[LAK on r²SCAN geometries] a-InGaZnO₄, In atom (bonded to 5 O; 3.18 Å from the defect) at an O vacancy holding two H (charge +2; as one H on metal and a hydroxyl; the missing O was bonded to 3 In and 1 Ga; nearest metals In at 2.1 Å, In at 2.2 Å, Ga at 2.3 Å, In at 2.4 Å and Ga at 3.4 Å) (remark: such values missed their lab check, which had only other elements; a learned potential made the glass): ¹¹⁵In NQCC (C_Q) = 188 MHz